Simulation summary

Crystal, Symmetry, System, Theory, Electron effective mass m* [m₀]
AgBi3Na2S6, C2/m, (001) in-plane biaxial strain of -1%, DFT (LDA), 0.21
β-NOTa, P2_1/c, uniaxial [100] strain of +1.5%, DFT-PBE, 0.94